| Crystal | Space group | System | Method | Result |
|---|---|---|---|---|
| TiTl2O3 | Pnma, orthorhombic | - | HSE06 | lattice thermal conductivity along a at 300 K by the Boltzmann equation in HSE06 0.73 W/(m K); lattice thermal conductivity along b at 300 K by the Boltzmann equation in HSE06 1.47 W/(m K); lattice thermal conductivity along c at 300 K by the Boltzmann equation in HSE06 0.77 W/(m K); free path beyond which half of the heat is carried at 300 K by the Boltzmann equation in HSE06 2.6 nm; mean lattice thermal conductivity with one isotope of each element at 300 K by the Boltzmann equation in HSE06 0.99 W/(m K); share of the heat-carrying phonons' scattering that is by four-phonon collisions at 300 K by the Boltzmann equation in HSE06 22.1 % |
| Al2Sr3Ge2 | Immm, orthorhombic | - | r²SCAN | formation energy -0.60 eV/atom |
| Ga2GeTe | I-42d, tetragonal | - | r2SCAN+rVV10 | largest acousto-optic figure of merit for longitudinal sound 88.70 10⁻¹⁵ s³/kg; largest Brillouin figure n⁷p²/ρv 2087.5 10⁻⁹ m² s/kg; change of the mean refractive index with pressure -37.09 10⁻³ per GPa; largest stress-optic coefficient 24.9 per TPa |
| GdTiSbO6 | P312 | - | HSE06 | calculated band gap 4.62 eV |
| Ti2Sc2O7 | C2/m, monoclinic | - | BSE on r2SCAN | linear dichroism of the O K edge 1.94 Mb; depth of the O K edge's first peak under the conduction band by the Bethe-Salpeter equation 0.1 eV |
| NdAuGa3 | I4mm | wavelength: 300, thickness: 10 | GGA-PBEsol | yellowness b* 4; chroma C* 4; share of sunlight that a flat surface absorbs 37 %; transmittance of daylight through a film 10 nm thick 16 %; width of the hyperbolic range of photon energy 0.00 eV; contrast of the reflectance between polarisations at 300 nm 4 points |
| Sc5GeTe5 | C2/m, monoclinic | - | r²SCAN | contrast of the reflectance between polarisations at 633 nm 4 points; mean ε2 of the transitions between bands from 800 to 2500 nm 4.9; mean absorption of a small sphere in water from 700 to 1350 nm 3.9 μm² per μm³; mean absorption of a small sphere in water from 400 to 700 nm 12.5 μm² per μm³ |
| yttrium orthoborate | Cmcm, orthorhombic | - | r²SCAN | lattice thermal conductivity in r2SCAN at 300 K in the best direction 9.91 W/(m K) |
| TiSCl | Pmmn, orthorhombic | - | r2SCAN+D4 | largest atomic moment 0.54 μB; magnetisation 0.00 T; size of the spin polarisation at Fermi level 0.00 %; lead of parallel spins over the best other order -15 meV per magnetic atom |
| LiHgVO4 | Cmcm | (100) surface | r2SCAN+rVV10 | surface energy 0.46 J/m2 |
| NiGeTeO6 | P-31c, trigonal | - | r2SCAN+U | volume 10.6 Å³/atom |
| InMn2Ti3 | P4/mmm, tetragonal | - | Meep, on r2SCAN | contrast of the mask's dense lines 92.1 %; mask's difference in best focus between two pitches 12.5 nm |
| Ni2In-type CaF2 | P63/mmc | - | BSE on r2SCAN | linear dichroism of the F K edge 2.29 Mb; depth of the F K edge's first peak under the conduction band by the Bethe-Salpeter equation 1.1 eV |
| Sc3Zr2Si3 | P63/mcm | - | r²SCAN | formation energy -0.79 eV/atom |
| NbPS | Immm, orthorhombic | - | r²SCAN | formation energy -0.96 eV/atom |
| Cd2GeSiP4 | I-4 | - | Boltzmann equation in the hybrid HSE06 | share of the lattice thermal conductivity that is tunnelling between modes at 300 K by the Boltzmann equation in HSE06 0.00 %; ratio of the best direction's lattice thermal conductivity to the worst's at 300 K by the Boltzmann equation in HSE06 1.07; lattice thermal conductivity in its worst direction at 300 K by the Boltzmann equation in HSE06 13.52 W/(m K); mean width of the phonons, as a share of their frequency, at 300 K by the Boltzmann equation in HSE06 0.80 %; mean lattice thermal conductivity in HSE06 at 300 K 14.18 W/(m K) |
| GeBrF3 | Cmc21, orthorhombic | (110) slab | r2SCAN+rVV10 | ionization energy 8.42 eV |
| ZnCa3O | Pm-3m, cubic | - | r2SCAN+rVV10, with independent particles | film's extinction coefficient k at 193 nm 1.37; film's refractive index n at 193 nm 1.04 |
| Ho3Sr2Se6 | C2/m, monoclinic | (001) slab | r2SCAN+rVV10 | surface energy 0.81 J/m2 |
| WSrN3 | P21/c, monoclinic | - | DD-r2SCANH with spin-orbit coupling | excess of the least direct gap over the band gap by DD-r2SCANH 0.29 eV |
| Ca3Tl4O9 | Cm, monoclinic | - | r2SCAN0 | electronic permittivity 4.46; lowest optical vibration at Γ 29 cm⁻¹; highest vibration at Γ, with the longitudinal shift 635 cm⁻¹ |
| MnTmGe | Pnma, orthorhombic | - | r²SCAN | formation energy -0.71 eV/atom |
| IrMnO4 | I41md, tetragonal | - | r2SCAN+rVV10 | density 8.73 g/cm³; energy above competing phases 20 meV/atom; cohesive energy 5.26 eV/atom |
| Nd2Ni2In | P4/mbm | - | r2SCAN+rVV10 | shear modulus 34 GPa; Young's modulus 89 GPa |